Relaxed structures from a DFT study of these cases:
- an O vacancy with added H and F near the interface of amorphous Al2O3 on amorphous InGaZnO4
- an O vacancy near the interface of amorphous Al2O3 on amorphous InGaZnO4

They can include metastable forms and reference structures, such as a clean host or a free molecule. Learned potentials proposed many of the starting structures, and made any amorphous part.

A periodic cell (Al52FGa20HIn20O157Zn20), relaxed in r2SCAN:
271
Lattice="11 0 0 0 11 0 0 0 25.6374" pbc="T T T"
O 7.583 9.497 0.206
O 0.275 9.908 0.209
Ga 8.263 3.765 0.343
In 2.528 3.949 0.545
O 5.631 7.153 0.545
Zn 3.569 0.541 0.72
Zn 7.071 0.284 0.81
Ga 5.658 5.289 1.096
O 8.922 5.355 1.066
In 3.537 7.516 1.113
O 1.368 7.719 1.124
In 9.413 9.09 1.068
O 5.853 3.238 1.179
In 10.921 6.14 1.191
O 3.807 5.387 1.318
O 9.073 2.673 1.601
O 3.318 9.799 1.589
O 0.377 0.954 1.731
O 3.074 2.203 1.657
Zn 10.976 2.88 1.683
Zn 1.44 9.653 1.858
O 0.923 4.481 2.154
O 5.777 0.309 2.338
O 8.719 10.668 2.376
O 9.625 7.548 2.527
Ga 5.739 2.136 2.59
O 6.365 5.576 2.843
Zn 8.409 5.843 2.956
Ga 10.306 0.307 3.078
O 4.267 7.697 3.097
Ga 2.802 2.043 3.461
Zn 8.824 2.9 3.52
O 0.339 9.736 3.479
In 4.222 9.884 3.512
O 1.028 6.729 3.687
O 7.124 2.122 3.81
O 4.548 2.716 3.902
Zn 4.948 4.736 3.982
Ga 1.296 4.888 3.982
Ga 10.701 7.98 3.991
In 7.323 10.955 4.143
O 2.855 0.372 4.158
O 9.367 4.586 4.213
O 1.53 3.016 4.298
Zn 2.848 7.131 4.321
In 6.012 7.346 4.312
O 10.048 1.487 4.453
O 5.987 9.409 4.461
O 3.161 5.195 4.585
O 7.924 6.912 4.974
Zn 1.544 10.202 5.043
O 2.924 8.862 5.141
O 8.749 10.07 5.413
Ga 5.683 2.477 5.51
O 6.15 4.281 5.509
Zn 0.108 2.968 5.654
O 10.648 8.161 5.79
O 6.513 0.92 5.927
O 0.82 4.941 5.912
In 8.301 5.005 5.945
O 5.001 6.858 6.12
In 9.734 0.56 6.446
In 2.761 4.154 6.466
O 4.109 2.424 6.608
In 8.625 8.27 6.576
O 0.795 10.791 6.744
Zn 0.258 6.563 6.771
O 9.703 2.66 7.003
In 3.855 8.345 6.966
Zn 2.701 0.972 7.096
O 1.48 2.563 7.156
Zn 5.665 5.432 7.317
O 9.368 6.342 7.385
O 4.098 10.459 7.362
O 1.726 7.706 7.629
In 6.29 10.877 7.681
O 7.401 4.44 7.759
O 6.99 8.881 7.793
Ga 0.774 9.312 7.882
O 8.39 0.448 8.102
O 4.017 4.584 8.126
In 8.056 2.574 8.473
Ga 4.383 2.728 8.546
O 6.041 1.89 8.631
O 10.081 9.072 8.641
In 0.206 3.079 8.756
Zn 8.471 5.554 8.993
O 4.173 8.377 9.091
O 3.243 1.249 9.154
O 5.962 6.16 9.212
Ga 3.813 10.278 9.275
O 1.898 9.806 9.359
O 9.398 3.856 9.607
Zn 2.231 7.66 9.59
In 6.312 8.191 9.649
O 10.805 1.247 9.725
O 1.712 3.889 9.941
In 9.263 10.888 9.945
O 5.581 10.484 9.967
Zn 1.515 0.543 10.104
Ga 4.646 5.287 10.14
Ga 9.98 7.906 10.14
O 8.316 7.069 10.248
O 4.57 3.406 10.386
O 0.501 6.957 10.412
Zn 6.052 1.415 10.582
O 8.012 1.518 10.595
O 3.194 6.398 10.726
Ga 2.875 2.935 11.096
O 9.771 9.368 11.33
In 1.276 5.337 11.524
In 9.26 2.846 11.568
O 2.165 1.357 11.705
O 3.412 9.355 11.816
O 5.44 5.912 11.913
Zn 7.511 6.205 11.888
Ga 4.245 7.517 11.903
O 5.925 8.47 11.949
O 10.986 3.725 12.14
Zn 5.098 10.363 12.219
O 5.225 1.301 12.32
O 8.191 4.502 12.421
O 2.794 4.132 12.481
O 10.143 1.184 12.857
Ga 0.985 1.267 13.084
Ga 9.815 8.851 13.087
Zn 4.291 4.924 13.202
O 8.333 7.641 13.265
Ga 2.327 9.108 13.297
O 0.594 8.24 13.434
O 3.303 7.324 13.468
O 0.768 5.537 13.715
Ga 6.717 8.403 13.707
Ga 5.921 2.123 13.753
O 7.758 2.224 13.944
Al 0.106 3.952 13.868
O 1.543 10.73 13.93
O 6.316 10.156 14.038
O 5.875 4.001 14.058
Al 7.938 4.02 14.071
O 1.06 2.573 14.371
O 9.517 9.887 14.573
Al 0.745 6.953 14.655
In 9.327 1.021 14.793
O 9.611 3.861 14.851
O 3.143 9.183 15.108
O 7.577 5.387 15.233
O 5.803 7.44 15.156
O 4.073 5.63 15.254
Al 3.703 7.454 15.272
O 5.343 1.437 15.411
Al 5.778 5.312 15.414
O 10.282 7.204 15.601
Al 1.979 10.397 15.641
Al 6.238 10.897 15.626
O 2.033 6.778 15.815
O 3.092 3.357 15.893
Al 9.867 8.934 16.012
Al 1.449 2.482 16.126
Al 2.511 5.029 16.108
Al 8.748 6.462 16.069
O 7.865 0.293 16.225
O 2.277 0.945 16.338
O 8.229 8.172 16.391
O 0.496 9.627 16.405
O 10.591 1.843 16.478
Al 4.59 2.688 16.474
O 0.763 4.236 16.458
Al 9.928 3.557 16.669
O 5.587 9.69 16.723
O 5.73 4.051 16.751
Al 6.482 8.069 16.837
O 8.133 2.855 17.159
O 9.072 5.179 17.286
O 4.139 7.625 17.304
Al 7.335 4.434 17.394
O 6.792 6.282 17.503
Al 7.93 1.187 17.745
O 2.8 10.12 17.73
Al 4.287 9.296 17.843
O 2.666 5.193 17.898
O 4.3 1.888 17.987
O 1.589 2.493 18.136
Al 1.073 9.546 18.092
Al 2.665 0.992 18.19
Al 2.924 6.842 18.341
O 10.352 3.436 18.535
Al 1.191 4.283 18.47
O 6.515 0.56 18.636
O 1.548 7.913 18.571
O 10.27 8.974 18.636
O 9.347 0.761 18.728
Al 10.929 1.73 18.66
O 6.73 8.524 18.65
O 0.111 5.75 18.838
O 0.885 0.141 18.859
Al 7.08 6.892 19.142
F 7.655 4.457 19.209
Al 9.563 4.917 19.178
Al 10.967 7.426 19.267
Al 5.128 1.489 19.512
O 8.809 6.741 19.608
Al 9.512 10.254 19.65
O 4.594 9.313 19.654
Al 6.399 9.988 19.756
O 3.354 0.821 19.942
O 3.529 6.703 20.01
O 1.799 4.268 20.318
O 5.979 6.222 20.318
O 0.432 1.865 20.479
O 5.976 2.828 20.48
O 8.01 10.102 20.483
H 8.909 6.787 20.572
Al 0.97 0.159 20.751
Al 4.877 7.694 20.841
O 2.031 9.696 20.835
O 5.627 0.332 20.879
O 9.739 4.689 20.936
Al 5.94 4.558 21.026
O 0.103 7.412 21.004
Al 3.737 10.372 20.985
Al 2.889 5.45 21.062
O 10.43 10.346 21.105
O 6.284 8.648 21.438
Al 1.272 2.997 21.456
O 4.26 4.512 21.701
Al 1.659 8.169 21.826
Al 6.594 1.632 21.859
Al 0.078 5.733 21.865
O 3.633 8.333 22.016
Al 7.589 9.601 22.138
O 1.839 6.299 22.185
O 8.248 2.333 22.26
O 7.157 4.845 22.329
Al 8.843 4.18 22.41
O 2.633 2.427 22.51
O 1.013 0.398 22.555
O 0.44 4 22.637
O 3.884 10.938 22.765
Al 10.592 10.228 22.902
O 6.969 0.08 23.002
Al 4.064 3.31 22.993
O 9.724 5.966 23.031
O 9.051 9.059 22.99
O 5.582 2.409 23.125
Al 2.465 0.822 23.331
O 0.742 8.823 23.28
O 5.044 6.471 23.362
Al 4.151 7.917 23.65
Al 6.559 5.782 23.744
Al 9.259 7.461 23.798
Al 5.349 10.835 23.793
Al 8.717 1.742 23.895
O 9.992 0.533 24.175
O 9.312 3.556 24.181
O 7.562 7.173 24.213
O 5.364 9.12 24.244
Al 0.098 3.919 24.35
O 4.024 3.461 24.727
O 2.819 8.013 24.75
O 2.159 0.532 24.99
Al 1.036 8.375 25.029
Al 5.703 2.641 25.052
O 6.648 4.601 25.078
O 5.192 0.83 25.242
O 7.502 1.965 25.18
O 0.964 5.163 25.198
O 10.26 7.651 25.231
Al 6.559 8.249 25.228
O 0.574 2.564 25.343
Al 0.449 0.738 25.523

A periodic cell (Al52FGa20HIn20O157Zn20), relaxed in r2SCAN:
271
Lattice="11 0 0 0 11 0 0 0 25.6374" pbc="T T T"
O 7.586 9.49 0.2
O 0.291 9.91 0.213
Ga 8.295 3.771 0.353
In 2.547 3.943 0.541
O 5.659 7.13 0.562
Zn 3.585 0.538 0.726
Zn 7.116 0.286 0.825
Ga 5.666 5.269 1.121
O 8.95 5.358 1.079
In 3.553 7.508 1.105
O 1.384 7.724 1.125
In 9.424 9.086 1.056
O 5.842 3.224 1.183
In 10.945 6.145 1.196
O 3.817 5.381 1.328
O 9.088 2.668 1.602
O 3.333 9.791 1.581
O 0.388 0.961 1.73
O 3.082 2.2 1.658
Zn 10.992 2.885 1.679
Zn 1.455 9.649 1.86
O 0.938 4.48 2.156
O 5.787 0.3 2.33
O 8.726 10.671 2.361
O 9.634 7.555 2.527
Ga 5.744 2.125 2.595
O 6.378 5.558 2.859
Zn 8.426 5.849 2.968
Ga 10.314 0.309 3.071
O 4.276 7.69 3.094
Ga 2.806 2.04 3.461
Zn 8.83 2.897 3.522
O 0.346 9.739 3.477
In 4.233 9.877 3.506
O 1.03 6.728 3.684
O 7.135 2.111 3.806
O 4.553 2.707 3.907
Zn 4.953 4.727 3.996
Ga 1.302 4.886 3.983
Ga 10.708 7.985 3.992
O 2.862 0.364 4.143
In 7.33 10.95 4.142
O 9.377 4.579 4.221
O 1.537 3.013 4.302
Zn 2.853 7.128 4.313
In 6.018 7.337 4.313
O 10.054 1.482 4.45
O 5.998 9.401 4.454
O 3.166 5.194 4.588
O 7.932 6.903 4.973
Zn 1.554 10.203 5.042
O 2.931 8.858 5.136
O 8.755 10.067 5.412
Ga 5.678 2.468 5.519
O 6.154 4.268 5.519
Zn 0.106 2.97 5.651
O 10.653 8.162 5.792
O 6.507 0.91 5.924
O 0.822 4.94 5.91
In 8.306 4.996 5.951
O 5.009 6.854 6.123
In 9.737 0.561 6.446
In 2.759 4.151 6.468
O 4.103 2.419 6.612
In 8.628 8.267 6.576
O 0.799 10.79 6.74
Zn 0.26 6.561 6.771
O 9.696 2.664 6.997
In 3.856 8.339 6.964
Zn 2.695 0.969 7.102
O 1.474 2.562 7.157
Zn 5.666 5.43 7.324
O 9.371 6.34 7.387
O 4.096 10.454 7.361
O 1.727 7.703 7.626
In 6.289 10.872 7.681
O 7.401 4.444 7.767
O 6.991 8.876 7.791
Ga 0.772 9.309 7.877
O 8.389 0.448 8.1
O 4.015 4.583 8.126
In 8.054 2.573 8.473
Ga 4.38 2.727 8.549
O 6.038 1.89 8.628
O 10.08 9.073 8.64
In 0.202 3.081 8.755
Zn 8.476 5.555 8.997
O 4.171 8.373 9.09
O 3.242 1.245 9.153
O 5.956 6.159 9.22
Ga 3.811 10.273 9.272
O 1.897 9.803 9.355
O 9.397 3.854 9.608
Zn 2.226 7.66 9.588
In 6.309 8.19 9.648
O 10.807 1.242 9.71
O 1.705 3.893 9.94
In 9.263 10.891 9.946
O 5.584 10.478 9.958
Zn 1.515 0.539 10.1
Ga 4.638 5.289 10.145
Ga 9.975 7.911 10.142
O 8.312 7.072 10.248
O 4.562 3.408 10.388
O 0.495 6.959 10.41
Zn 6.051 1.407 10.577
O 8.01 1.52 10.59
O 3.186 6.4 10.729
Ga 2.865 2.937 11.094
O 9.763 9.37 11.332
In 1.268 5.343 11.527
In 9.249 2.852 11.571
O 2.159 1.357 11.701
O 3.403 9.364 11.814
O 5.427 5.916 11.92
Zn 7.501 6.212 11.888
Ga 4.234 7.521 11.907
O 5.915 8.473 11.953
O 10.972 3.739 12.143
Zn 5.089 10.362 12.221
O 5.222 1.297 12.312
O 8.168 4.502 12.411
O 2.782 4.131 12.48
O 10.132 1.182 12.839
Ga 0.972 1.27 13.073
Ga 9.806 8.858 13.094
Zn 4.284 4.912 13.197
O 8.324 7.646 13.265
Ga 2.315 9.117 13.295
O 0.584 8.244 13.432
O 3.282 7.344 13.469
Ga 5.921 2.115 13.745
O 0.771 5.546 13.721
Ga 6.708 8.407 13.711
O 7.756 2.227 13.935
Al 0.101 3.963 13.873
O 1.52 10.732 13.926
O 6.311 10.159 14.043
O 5.862 3.99 14.057
Al 7.927 4.026 14.066
O 1.045 2.571 14.361
O 9.506 9.892 14.579
Al 0.735 6.964 14.66
In 9.329 1.028 14.785
O 9.598 3.873 14.838
O 3.123 9.195 15.12
O 7.553 5.412 15.204
O 4.058 5.634 15.234
O 5.773 7.455 15.154
Al 3.687 7.463 15.269
O 5.346 1.438 15.406
Al 5.761 5.307 15.404
O 10.27 7.222 15.601
Al 1.942 10.399 15.641
Al 6.24 10.902 15.629
O 2.022 6.786 15.826
O 3.085 3.355 15.875
Al 8.741 6.464 16.047
Al 9.843 8.946 16.032
Al 1.434 2.485 16.116
Al 2.5 5.027 16.093
O 7.869 0.292 16.227
O 2.259 0.945 16.333
O 0.76 4.24 16.432
O 8.198 8.167 16.38
O 0.478 9.631 16.417
O 10.567 1.851 16.462
Al 4.587 2.696 16.455
Al 9.919 3.572 16.666
O 5.722 4.061 16.747
O 5.575 9.703 16.733
Al 6.445 8.06 16.828
O 8.113 2.868 17.146
O 9.065 5.167 17.241
O 4.102 7.643 17.29
Al 7.328 4.448 17.404
O 6.76 6.292 17.522
Al 7.946 1.213 17.727
Al 4.245 9.31 17.807
O 2.766 10.134 17.76
O 2.681 5.194 17.878
O 4.294 1.891 17.965
O 1.574 2.499 18.121
Al 1.026 9.544 18.124
Al 2.641 1.005 18.181
Al 2.854 6.86 18.309
O 10.338 3.461 18.526
Al 1.215 4.284 18.48
O 6.517 0.591 18.607
O 1.484 7.917 18.627
O 6.739 8.549 18.648
O 10.237 9.038 18.629
Al 10.914 1.763 18.688
O 9.325 0.801 18.761
O 0.867 0.164 18.876
O 0.206 5.733 18.894
Al 7.338 6.97 19.058
F 7.609 4.474 19.218
Al 9.594 4.995 19.179
Al 10.776 7.408 19.301
O 8.992 6.75 19.391
Al 5.121 1.506 19.488
O 4.599 9.354 19.637
Al 6.417 10.06 19.658
Al 9.495 10.285 19.668
O 3.354 0.887 19.933
O 3.67 6.677 19.93
O 1.904 4.224 20.292
O 6.224 6.279 20.412
O 0.435 1.896 20.492
O 6.026 2.776 20.468
O 7.976 10.087 20.483
Al 0.952 0.186 20.766
O 5.61 0.312 20.848
Al 4.8 7.848 20.755
O 9.756 4.679 20.932
O 2.055 9.75 20.851
Al 6.028 4.453 21.045
Al 2.95 5.454 21.006
O 0.094 7.474 21.031
Al 3.742 10.472 20.976
O 10.409 10.382 21.126
H 6.68 6.681 21.189
Al 1.305 3.021 21.453
O 6.288 8.522 21.504
O 4.338 4.52 21.655
Al 0.062 5.776 21.819
Al 1.64 8.193 21.802
Al 6.616 1.586 21.876
O 3.615 8.306 22.01
O 1.864 6.301 22.091
Al 7.575 9.559 22.133
O 8.26 2.318 22.278
Al 8.899 4.199 22.419
O 7.19 4.85 22.351
O 2.663 2.446 22.513
O 1.01 0.426 22.569
O 0.467 4.023 22.625
O 3.89 10.952 22.764
Al 10.59 10.237 22.917
O 6.928 0.036 22.977
Al 4.094 3.335 22.985
O 9.047 9.061 22.996
O 5.612 2.432 23.107
O 9.755 5.943 23.057
Al 2.471 0.842 23.338
O 0.756 8.843 23.283
O 5.046 6.41 23.42
Al 4.153 7.868 23.635
Al 6.574 5.755 23.797
Al 9.275 7.454 23.785
Al 5.337 10.798 23.81
Al 8.755 1.766 23.915
O 10.002 0.534 24.197
O 9.342 3.557 24.19
O 7.575 7.161 24.212
O 5.352 9.085 24.249
Al 0.132 3.941 24.339
O 4.053 3.473 24.719
O 2.824 7.983 24.74
O 2.175 0.535 24.995
Al 1.049 8.376 25.027
Al 5.721 2.629 25.052
O 6.687 4.575 25.107
O 5.194 0.828 25.229
O 7.518 1.95 25.183
O 0.998 5.174 25.202
O 10.274 7.652 25.223
Al 6.566 8.235 25.232
O 0.598 2.575 25.335
Al 0.466 0.743 25.526

A periodic cell (Al52FGa20HIn20O157Zn20, charge +1, net moment 1 μB), relaxed in r2SCAN:
271
Lattice="11 0 0 0 11 0 0 0 25.6374" pbc="T T T"
O 7.584 9.502 0.223
O 0.293 9.93 0.233
Ga 8.291 3.779 0.344
In 2.556 3.96 0.533
O 5.695 7.187 0.632
Zn 6.99 0.277 0.722
Zn 3.561 0.557 0.706
Ga 5.684 5.306 1.104
O 8.969 5.35 1.111
In 3.577 7.527 1.084
O 1.401 7.733 1.127
In 9.424 9.104 1.059
O 5.857 3.232 1.187
In 10.953 6.16 1.196
O 3.833 5.4 1.32
O 9.077 2.671 1.609
O 3.352 9.812 1.586
O 0.406 0.981 1.741
O 3.084 2.214 1.659
Zn 10.979 2.901 1.655
Zn 1.474 9.657 1.849
O 0.932 4.476 2.184
O 5.818 0.296 2.348
O 8.786 10.627 2.442
O 9.648 7.56 2.539
Ga 5.795 2.125 2.592
O 6.389 5.564 2.874
Zn 8.444 5.836 2.979
Ga 10.364 0.309 3.089
O 4.299 7.702 3.09
Ga 2.838 2.035 3.456
Zn 8.853 2.888 3.522
O 0.397 9.738 3.493
In 4.272 9.881 3.492
O 1.047 6.723 3.692
O 7.167 2.09 3.825
O 4.591 2.69 3.904
Zn 4.985 4.704 3.998
Ga 1.332 4.881 3.985
Ga 10.735 7.992 3.983
O 2.897 0.358 4.14
In 7.374 10.929 4.138
O 9.358 4.563 4.261
Zn 2.871 7.125 4.277
In 6.029 7.33 4.307
O 1.617 3.014 4.365
O 10.101 1.477 4.479
O 6.027 9.394 4.46
O 3.198 5.196 4.574
O 7.931 6.898 4.998
Zn 1.601 10.2 5.042
O 2.954 8.84 5.128
Ga 5.701 2.43 5.522
O 6.173 4.234 5.534
O 8.773 10.064 5.463
Zn 0.117 2.967 5.669
O 10.653 8.133 5.781
O 6.565 0.892 5.939
O 0.844 4.925 5.906
In 8.281 4.991 5.972
O 5.046 6.836 6.129
In 2.781 4.07 6.407
In 9.762 0.557 6.475
O 4.125 2.346 6.598
In 8.659 8.248 6.599
O 0.816 10.762 6.728
Zn 0.277 6.545 6.755
In 3.866 8.307 6.944
O 9.702 2.642 7.01
Zn 2.718 0.947 7.122
O 1.479 2.537 7.179
O 4.117 10.414 7.317
Zn 5.646 5.409 7.374
O 9.392 6.311 7.395
O 1.735 7.694 7.612
In 6.331 10.829 7.672
O 7.411 4.441 7.795
O 7.024 8.82 7.798
Ga 0.801 9.305 7.891
O 3.998 4.53 8.043
O 8.421 0.418 8.122
In 8.068 2.555 8.495
O 6.062 1.882 8.642
Ga 4.404 2.727 8.556
O 10.101 9.051 8.613
In 0.236 3.058 8.804
Zn 8.508 5.526 9.031
O 3.309 1.19 9.138
O 4.179 8.34 9.054
Ga 3.855 10.237 9.229
O 5.93 6.13 9.265
O 1.933 9.779 9.347
O 10.925 1.131 9.553
O 9.417 3.809 9.622
Zn 2.25 7.625 9.58
In 6.295 8.164 9.664
O 5.679 10.404 9.811
O 1.712 3.906 9.976
In 9.34 10.913 9.962
Zn 1.617 0.519 10.136
Ga 9.983 7.901 10.126
O 8.315 7.075 10.23
Ga 4.693 5.294 10.321
O 4.555 3.425 10.378
O 0.493 6.938 10.377
Zn 6.094 1.278 10.561
O 8.05 1.489 10.57
O 3.201 6.418 10.758
Ga 2.886 2.994 11.154
O 9.77 9.375 11.289
In 1.258 5.355 11.575
O 2.179 1.404 11.711
In 9.186 2.842 11.664
O 3.379 9.383 11.823
O 5.435 5.936 12.008
Zn 7.529 6.271 11.966
Ga 4.224 7.522 11.968
O 5.888 8.501 11.95
O 10.95 3.725 12.15
O 5.227 1.235 12.257
O 8.125 4.516 12.365
Zn 5.002 10.341 12.395
O 2.841 4.217 12.503
O 10.138 1.137 12.771
Ga 0.96 1.298 13.065
Ga 9.794 8.92 13.08
O 8.295 7.747 13.198
Ga 2.279 9.123 13.312
Zn 4.352 4.872 13.386
O 0.544 8.262 13.421
O 3.24 7.375 13.493
Ga 5.934 2.038 13.717
O 0.674 5.577 13.684
O 7.788 2.195 13.783
Ga 6.686 8.438 13.76
Al 0.019 3.988 13.896
O 1.507 10.757 13.91
O 5.878 3.857 14.027
Al 7.784 4.052 14.032
O 6.255 10.191 14.076
O 0.992 2.595 14.348
O 9.486 9.945 14.555
Al 0.659 6.972 14.665
In 9.319 1.076 14.77
O 9.497 3.853 14.822
O 7.513 5.559 14.99
O 3.104 9.242 15.121
O 5.717 7.592 15.173
O 4.108 5.689 15.296
Al 3.666 7.513 15.296
O 5.323 1.429 15.399
O 10.189 7.239 15.585
Al 1.919 10.441 15.637
Al 5.828 5.647 15.711
Al 6.212 10.906 15.689
O 3.063 3.391 15.842
O 1.987 6.791 15.78
Al 9.816 8.977 16.005
Al 1.394 2.53 16.107
Al 2.492 5.056 16.093
Al 8.608 6.514 16.064
O 7.851 0.341 16.22
O 2.217 0.99 16.321
Al 4.59 2.75 16.416
O 0.708 4.273 16.382
O 8.181 8.274 16.362
O 0.445 9.668 16.39
O 10.524 1.891 16.452
Al 9.845 3.611 16.658
O 5.725 4.085 16.754
O 5.587 9.722 16.845
Al 6.529 8.111 16.998
O 8.082 2.921 17.167
O 8.986 5.21 17.238
O 6.688 6.305 17.217
O 4.01 7.665 17.301
Al 7.273 4.489 17.514
Al 7.935 1.268 17.717
O 2.731 10.174 17.746
Al 4.192 9.317 17.83
O 4.261 1.944 17.942
O 2.61 5.216 17.872
O 1.539 2.542 18.114
Al 0.98 9.588 18.096
Al 2.626 1.049 18.159
Al 2.765 6.883 18.312
O 10.308 3.511 18.524
Al 1.136 4.329 18.47
O 6.501 0.674 18.598
O 1.412 7.961 18.582
O 10.196 9.084 18.629
Al 10.894 1.81 18.692
O 6.831 8.569 18.739
O 9.309 0.864 18.759
O 0.119 5.788 18.848
O 0.834 0.191 18.875
Al 9.518 5.043 19.188
F 7.621 4.486 19.278
Al 10.749 7.458 19.291
O 8.921 6.815 19.448
Al 5.083 1.572 19.478
O 4.617 9.339 19.637
Al 6.411 10.144 19.614
Al 9.502 10.356 19.656
O 3.337 0.881 19.917
O 3.468 6.736 19.951
Al 7.356 7.396 19.967
O 1.808 4.287 20.31
O 5.984 6.274 20.275
O 0.423 1.91 20.495
O 5.952 2.853 20.485
O 7.978 10.181 20.476
Al 4.823 7.708 20.697
Al 0.964 0.198 20.752
O 5.6 0.347 20.834
O 9.751 4.713 20.942
O 2.059 9.744 20.863
Al 5.972 4.617 20.965
Al 2.886 5.48 21.037
O 0.112 7.47 21.019
Al 3.752 10.444 20.954
O 10.415 10.392 21.122
H 8.626 7.18 21.358
O 6.466 8.445 21.353
Al 1.285 3.036 21.456
O 4.287 4.578 21.684
Al 6.585 1.656 21.845
Al 0.067 5.777 21.832
Al 1.647 8.191 21.795
O 3.716 8.313 21.987
Al 7.614 9.615 22.12
O 1.849 6.329 22.176
O 8.247 2.342 22.273
O 7.162 4.863 22.325
Al 8.857 4.203 22.394
O 2.661 2.466 22.503
O 1.012 0.443 22.561
O 0.46 4.027 22.643
O 3.884 10.958 22.754
Al 10.606 10.262 22.909
O 6.923 0.06 22.959
Al 4.091 3.367 22.976
O 9.058 9.113 23.027
O 5.589 2.425 23.132
O 9.78 5.956 23.093
Al 2.474 0.862 23.318
O 0.757 8.857 23.285
O 5.028 6.414 23.559
Al 4.162 7.89 23.631
Al 6.588 5.774 23.758
Al 9.283 7.481 23.782
Al 5.334 10.825 23.779
Al 8.745 1.78 23.904
O 10.008 0.561 24.204
O 9.322 3.572 24.2
O 7.59 7.173 24.22
O 5.389 9.104 24.213
Al 0.111 3.967 24.343
O 4.046 3.471 24.726
O 2.84 8.052 24.747
O 2.167 0.56 24.982
Al 5.714 2.648 25.044
Al 1.054 8.4 25.022
O 6.696 4.612 25.117
O 5.205 0.817 25.244
O 7.507 1.961 25.176
O 0.996 5.183 25.227
O 10.272 7.677 25.241
Al 6.575 8.242 25.221
O 0.588 2.601 25.348
Al 0.46 0.765 25.519
